First-principles data

compound; symmetry; system; theory; calculated band gap [eV]
FrO4Rb2Ta; No. 121; same cell size and shape as FrK2TaO4; HISS; 5.83